Calculations on Sc7Zr3Si6 (space group P-62m) with r²SCAN yield a magnetic moment of 0.00 μB per atom.